DFT results

Calculations on the entrance-channel complex of the gas-phase SiH2(CH3)2 + AlH3 → SiH3CH3 + AlH2(CH3) exchange reaction (singlet) with ωB97X-D3(BJ) yield a Al-C distance (bond that the reaction forms) of 3.48 Å and a Al-C Mayer bond order (bond that the reaction forms) of 0.00. Calculations on the pre-reaction complex of the gas-phase protolysis Al(C2H5)Cl2 + HCl → AlCl3 + C2H6 (singlet) with ωB97X-D3(BJ) yield a Al-C distance (bond that the reaction breaks) of 1.93 Å, a Al-C Mayer bond order (bond that the reaction breaks) of 1.07, a H-Cl distance (bond that the reaction breaks) of 1.29 Å, a H-Cl Mayer bond order (bond that the reaction breaks) of 0.93, a Al-Cl distance (bond that the reaction forms) of 2.58 Å and a Al-Cl Mayer bond order (bond that the reaction forms) of 0.35. With ωB97X-D3(BJ), we obtain for the reactant complex of the gas-phase ligand exchange Al(CH3)2Cl + Al(N(CH3)2)3 → Al(N(CH3)2)(CH3)Cl + Al(N(CH3)2)2(CH3) (singlet) a Al-C distance (bond that the reaction forms) of 3.89 Å and a Al-C Mayer bond order (bond that the reaction forms) of 0.00. Calculations on the transition state for the gas-phase ligand-exchange reaction Sn(CH3)4 + AlCl3 → Sn(CH3)3Cl + Al(CH3)Cl2 (singlet path) with ωB97X-D3(BJ) yield a Al-C distance (forming bond) of 2.01 Å and a Al-C Mayer bond order (forming bond) of 0.82. With ωB97X-D3(BJ), we obtain for the transition state of the gas-phase protolysis Al(CH3CH(CH3)O)(CH3)2 + CH3SH → Al(CH3CH(CH3)O)(CH3S)(CH3) + CH4 (singlet path) a Al-C distance (breaking bond) of 2.09 Å, a Al-C Mayer bond order (breaking bond) of 0.72, a H-S distance (breaking bond) of 1.59 Å, a H-S Mayer bond order (breaking bond) of 0.52, a Al-S distance (forming bond) of 2.37 Å and a Al-S Mayer bond order (forming bond) of 0.64. With ωB97X-D3(BJ), we obtain for the transition state of the gas-phase reaction Al(CH3)3 + Si(OH)3(Si(OH)3) → Al(Si(OH)3)(CH3)2 + Si(OH)3(CH3) (singlet path, step 2 of 2; second reactant: a molecular model of an oxygen vacancy, which is an Si-Si bond; surface modeled: silica) (remark: another of the model's groups binds in the highest saddle, which may lie too low) a Al-C distance (bond that the reaction breaks) of 3.88 Å, a Si-Si distance (bond that the reaction breaks) of 2.97 Å, a Si-Si Mayer bond order (bond that the reaction breaks) of 0.35, a Al-Si distance (bond that the reaction forms) of 2.47 Å and a Al-Si Mayer bond order (bond that the reaction forms) of 0.53. Calculations on the transition state of the gas-phase ligand exchange Co(CH2CHCH2)(CO)3 + Al(C2H5)3 → Co(C2H5)(CO)3 + Al(CH2CHCH2)(C2H5)2 (singlet path, step 1 of 2) with ωB97X-D3(BJ) yield a Al-C distance (bond that the reaction forms) of 2.60 Å and a Al-C Mayer bond order (bond that the reaction forms) of 0.43. With ωB97X-D3(BJ), we obtain for the reactant complex of the gas-phase ligand exchange Rh(EtCp)(CO)2 + Al(CH3)3 → Rh(CH3)(CO)2 + Al(EtCp)(CH3)2 (singlet) a Al-C distance (bond that the reaction forms) of 3.26 Å and a Al-C Mayer bond order (bond that the reaction forms) of 0.02.